Computed values

TiMnIrGe (F-43m) by PBEsol → G_VRH 107.8 GPa, Young's modulus (Voigt–Reuss–Hill average) 282.0 GPa, elastic stiffness c11 393.4 GPa, elastic stiffness c12 169.0 GPa, elastic stiffness c44 105.0 GPa, VRH Poisson's ratio 0.307
orthorhombic ScAuSnS₄ (Imma, no. 74) by r2SCAN → G_VRH 24.61 GPa, Young's modulus (Voigt–Reuss–Hill average) 66.91 GPa, highest zone-center phonon frequency of the computed cell 364.8 cm-1, VRH Poisson's ratio 0.359, vL (polycrystal) 4.605 km/s, vt (polycrystal) 2.158 km/s
tetragonal Sr₂PoS (P4/mmm, no. 123) by rev-vdW-DF2 → G_VRH 25.48 GPa, Young's modulus (Voigt–Reuss–Hill average) 62.46 GPa, formation energy referenced to the Fm3̄m phases of SrPo and SrS 152.4 meV/atom, VRH Poisson's ratio 0.226, vL (polycrystal) 3.779 km/s, vt (polycrystal) 2.249 km/s
orthorhombic LaLu₂NiAl₃Ge₂ (Amm2, no. 38) by PET-OMat-S (machine-learned potential) → G_VRH 55.22 GPa, Young's modulus (Voigt–Reuss–Hill average) 135.6 GPa, highest zone-center phonon frequency of the computed cell 320.1 cm-1, formation energy referenced to the P6̄2m phases of Lu₃NiAl₃Ge₂ and La₃NiAl₃Ge₂ 11.82 meV/atom, VRH Poisson's ratio 0.227, vL (polycrystal) 4.651 km/s
CuAgAl2Te4 (I-4) by PET-OMat-S (machine-learned potential) → G_VRH 18.59 GPa, Young's modulus (Voigt–Reuss–Hill average) 49.16 GPa, formation energy referenced to the I4̄2d phases of CuAlTe₂ and AgAlTe₂ 6.192 meV/atom, VRH Poisson's ratio 0.323, vL (polycrystal) 3.713 km/s, vt (polycrystal) 1.901 km/s
hexagonal Nb₄B₇C (P6̄m2, no. 187) by PET-OMAD-S (machine-learned potential) → G_VRH 183.2 GPa, Young's modulus (Voigt–Reuss–Hill average) 444.1 GPa, highest zone-center phonon frequency of the computed cell 895.6 cm-1, VRH Poisson's ratio 0.212, vL (polycrystal) 8.675 km/s, vt (polycrystal) 5.242 km/s
Ni7Cu3 (C2/m) by EAM (force field) → G_VRH 80.82 GPa, Young's modulus (Voigt–Reuss–Hill average) 208.4 GPa, VRH Poisson's ratio 0.289, vL (polycrystal) 5.522 km/s, vt (polycrystal) 3.006 km/s, ΘD (elastic) 446.6 K
trigonal LiBaBiI₆ (P312, no. 149) by r2SCAN → G_VRH 6.36 GPa, Young's modulus (Voigt–Reuss–Hill average) 16.97 GPa, elastic stiffness c11 27.60 GPa, elastic stiffness c12 14.07 GPa, elastic stiffness c13 13.02 GPa, elastic stiffness c33 21.14 GPa
MnFe2Ni3 (P4/nmm) by MEAM (force field) → G_VRH 67.77 GPa, Young's modulus (Voigt–Reuss–Hill average) 180.1 GPa, elastic stiffness c11 223.8 GPa, elastic stiffness c12 162.4 GPa, elastic stiffness c13 129.9 GPa, elastic stiffness c33 283.8 GPa
monoclinic K₂NbBr₂I₄ (C2/m, no. 12) by PET-OMAD-S (machine-learned potential) → G_VRH 5.41 GPa, Young's modulus (Voigt–Reuss–Hill average) 14.20 GPa, highest zone-center phonon frequency of the computed cell 224.3 cm-1, VRH Poisson's ratio 0.312, vL (polycrystal) 2.129 km/s, vt (polycrystal) 1.112 km/s
triclinic BaGe₇As₆P₆ (P1̄, no. 2) by SevenNet-l3i5 (machine-learned potential) → G_VRH 15.36 GPa, Young's modulus (Voigt–Reuss–Hill average) 39.40 GPa, highest zone-center phonon frequency of the computed cell 320.9 cm-1, formation energy referenced to the R3̄ phases of BaGe₇P₁₂ and BaGe₇As₁₂ 21.94 meV/atom, VRH Poisson's ratio 0.283, vL (polycrystal) 3.379 km/s
tetragonal Ti₂W₂Ru₆CoNi₅ (I4̄2m, no. 121) by PET-OMat-S (machine-learned potential) → G_VRH 106.6 GPa, Young's modulus (Voigt–Reuss–Hill average) 277.9 GPa, highest zone-center phonon frequency of the computed cell 261.2 cm-1, formation energy referenced to the P4̄m2 phases of TiWRu₃Co₃ and TiWRu₃Ni₃ -1.915 meV/atom, VRH Poisson's ratio 0.303, vL (polycrystal) 5.783 km/s
cubic Ti₄CuAg₁₁ (Pm3̄m, no. 221) by MACE-MPA-0 (machine-learned potential) → G_VRH 22.11 GPa, Young's modulus (Voigt–Reuss–Hill average) 61.24 GPa, highest zone-center phonon frequency of the computed cell 190.8 cm-1, VRH Poisson's ratio 0.385
monoclinic Zn₂ZrTi₂SnO₁₀ (Cm, no. 8) by SevenNet-0 (machine-learned potential) → G_VRH 44.38 GPa, Young's modulus (Voigt–Reuss–Hill average) 121.0 GPa, highest zone-center phonon frequency of the computed cell 727.4 cm-1, formation energy referenced to the Cm phases of Zn₂ZrTi₃O₁₀ and Zn₂ZrSn₃O₁₀ 16.24 meV/atom, VRH Poisson's ratio 0.363, vL (polycrystal) 6.542 km/s
rhombohedral Zn₄RuO₆ (R3̄c, no. 167) by SevenNet-l3i5 (machine-learned potential) → G_VRH 36.40 GPa, Young's modulus (Voigt–Reuss–Hill average) 98.93 GPa, elastic stiffness c11 186.9 GPa, elastic stiffness c12 93.67 GPa, elastic stiffness c13 79.43 GPa, elastic stiffness c33 174.6 GPa
Zn2Hg3SeTe4 (C2) by PET-OMat-S+D3(BJ) (machine-learned potential) → G_VRH 16.46 GPa, Young's modulus (Voigt–Reuss–Hill average) 43.91 GPa, highest zone-center phonon frequency of the computed cell 206.0 cm-1, formation energy referenced to the I4̄ phases of Zn₅SeTe₄ and Hg₅SeTe₄ 3.910 meV/atom, VRH Poisson's ratio 0.334, vL (polycrystal) 3.049 km/s